DFT results

formula  symmetry  system  theory  mean U by linear response [eV]  mean V to the ligands by linear response [eV]  d share of the valence-band top by PBEsol+U+V [%]
K₂CuCo₂(SH)S₃  Aem2  element: Co  PBEsol+U+V  6.34  0.42  43
Sr2MgRhO6  I4/m  element: Rh  PBEsol+U+V  5.91  1.51  0.00